First-principles data

r2SCAN ΔSCF on r2SCAN+rVV10 geometries gives a C atom (bonded to H, O and C, and to Mo of the surface) of intact adsorbed benzaldehyde on (110) surface of molybdenum with a 2×1 superstructure of oxygen in threefold hollows at half-monolayer coverage (surface concentration Γ = 0.89 nm⁻²) (remark: not checked against measurements) a core-level C 1s binding-energy shift (relative to C bonded to H, O and C in gaseous benzaldehyde, after adding the adsorbate-free surface's work function) of -3.74 eV, an initial-state part of the C 1s shift (relative to C bonded to H, O and C in gaseous benzaldehyde, after adding the adsorbate-free surface's work function) of -0.34 eV and a final-state (screening) part of the C 1s shift (relative to C bonded to H, O and C in gaseous benzaldehyde, after adding the adsorbate-free surface's work function) of -3.40 eV.

r2SCAN+rVV10 gives charge-compensated La/Y co-doped polar orthorhombic ZrO2 (Pca2_1) with La on 6.25% and Y on 6.25% of cation sites and vacancies on 3.12% of O sites (zero pressure, single Zr28La2Y2O62 SQS realization, uniform (no nucleation or domain walls) switching through the tetragonal phase) (remark: not checked against measurements; the polar phase is strongly distorted; the tetragonal structure is distorted; the reversed state isn't stable) a barrier to reach the tetragonal phase of 8.1 meV per formula unit.

r2SCAN molecular dynamics predicts that the silicon recoil atom in SiGe (space group F-43m, No. 216) (E_recoil = 11.9 eV, single run, T = 0 K, N = 144 atoms, CN = 4 (Ge), PKA direction [0.27 -0.77 1], 48° off the PKA→Ge bond vector, impact parameter b = 1.0 Å to Si 3.8 Å ahead) has an excess potential energy over the defect-free crystal at t = 416.84 fs of 8.89 eV.

r2SCAN+rVV10//rev-vdW-DF2 predicts that the loss of one B atom from adsorbed BBB to the Ir(211) surface, leaving B2* and B* (remark: the same calculation in rev-vdW-DF2 missed its lab check; the saddle has no imaginary mode on a rigid slab; the surface itself rearranges; the barrier may be too low, as DFT didn't follow the whole path) has an activation energy from the adsorbed reactant of 0.25 eV.

ωB97M-V//r2SCAN+rVV10 gives CH4 on β-Si3N4(0001) with surface coverages of 6.0 NH2/nm² and 6.0 NH/nm² (not dissociated, surface concentration 0.67E14 cm-2) (remark: not checked against measurements) an adsorption energy, negative when adsorption is favourable of -0.15 eV.

HSE06-D3(BJ) on r2SCAN+rVV10 geometries gives free-standing monolayer 1H-MoS2 with two neighbouring S vacancies in the upper face (in a periodic sheet of 79 atoms) a theoretical gap between the filled and empty levels at Γ of 1.47 eV.

PBEsol on r2SCAN geometries gives Mn substituting for Al at an intrinsic stacking fault (ISF) on (111) in aluminum nitride (AlN) (space group F-43m, No. 216) (defect charge of -1) (remark: not checked against measurements) a dopant segregation energy at the site closest to the fault plane, taken from the side of the polar fault with the lower dopant energy, negative values meaning segregation is favored of 0.509 eV and a dopant segregation energy at the most favorable site near the fault, taken from the side of the polar fault with the lower dopant energy, negative values meaning segregation is favored of 0.002 eV.

harmonic transition-state theory on RPBE//rev-vdW-DF2 gives the CH2C(CH2)NCCHN* → CH2C(CH2)NC* + HCN* step on the Ni-terminated (100) facet of δ-Ni2Si, indexed with b < a < c a 200 °C forward rate constant, log10(k/s⁻¹) of 2.2, a 300 °C forward rate constant, log10(k/s⁻¹) of 4.3, a 400 °C forward rate constant, log10(k/s⁻¹) of 5.8 and a lg(k_rev/s⁻¹) at 300 °C, site-normalised, unit coverages of 4.1.

RPBE//rev-vdW-DF2 predicts that the decomposition of SiCl2OH* into SiClOH* and Cl* over the Mo/Si-terminated (110) facet of MoSi2 in its tetragonal phase (remark: the saddle is mainly another motion than the bond's breaking; the top lies below the separated reactants or products) has an activation energy from the adsorbed reactant of -0.04 eV.

r2SCAN+rVV10//rev-vdW-DF2 gives the reaction Ru(EtCp)(dmpd)* → Ru(EtCp)* + dmpd* on Ru(0001) precovered with 0.6 dmpd per nm² (1.59 nm² cell, dmpd: 2,4-dimethylpentadienyl) (remark: the same calculation in rev-vdW-DF2 missed its lab check on clean surfaces' barriers; the path may rise further; only an estimate, as no saddle converged; further bonds break past the saddle) an activation energy from the adsorbed reactant of 0.93 eV.

LDA on r2SCAN+rVV10 geometries predicts that a free-standing (112) film of 8 cation layers cut from tetragonal (P42/nmc) ZrO2 (indexed on a 3.6 × 3.6 × 5.2 Å cell, in-plane lattice relaxed, with areas as cut, bare) (remark: not checked against measurements; the film left that phase as it relaxed, and what it became depends on the search) has a slab energy in excess of the bulk crystal divided by the total area of both surfaces of 1.398 J m⁻², a ΔE vs. bulk monoclinic (P21/c) of 458.2 meV per cation and an absolute difference in E_vac between the top and bottom surfaces of 0.00 eV.

r2SCAN-D4//ωB97X-D3(BJ) predicts that the ionizing collision of an electron with a free NH2Br molecule producing NH2 + Br⁺ + 2e (remark: not checked against measurements) has a thermochemical threshold at 0 K of 13.87 eV.

ωB97M-V//ωB97X-D3(BJ) gives the gas-phase dissociation AlH2(nBu)⁺ → AlH(nBu)⁺ + H (remark: not checked against measurements) an E_diss at 0 K of 0.92 eV.

HSE06 predicts that a Fe-for-Al substitution (FeAl) in yttrium aluminum nitride (YAl3N4) (space group Cm, No. 8) (ordered alloy, Wyckoff position 2a, coordinated by 4 N at an average distance of 1.96 Å) has a Fe–N nearest-neighbour bond length for charge -1 of 2.05 Å and an off-center displacement of Fe (charge state -1) of 0.04 Å.

r2SCAN gives an O atom (bonded to 2 In and 1 Ga; 3.64 Å from the defect) at interstitial H (charge -1; as H on metal; nearest metals In at 1.7 Å, Ga at 1.9 Å, Ga at 2.9 Å, In at 3.4 Å and In at 3.5 Å) in amorphous InGaZnO4 (remark: not checked against measurements; a learned potential made the glass; usually not the lowest form at this charge; without the cell's charged background, about 0.2 eV higher per unit of positive charge; with the core hole its sign may differ) an O 1s binding energy shift in the initial-state approximation, relative to the O mean in the pristine film of -0.12 eV and an initial-state oxygen 1s core-electron binding energy minus that of the same atom without the defect of 0.03 eV.

LAK on r2SCAN geometries gives a Zn atom (bonded to 4 O; 3.29 Å from the defect) at an O vacancy (charge +2; the missing O was bonded to 1 In and 2 Ga; nearest metals Ga at 2.6 Å, In at 2.7 Å, Ga at 2.8 Å, Zn at 3.3 Å and Ga at 3.3 Å) in non-crystalline In–Ga–Zn oxide with [In]:[Ga]:[Zn] = 2:1:2 (remark: such values missed their lab check; a learned potential made the glass; the sign means little, as η is near 1) a C_Q (e²qQ/h) of ⁶⁷Zn of -19.6 MHz.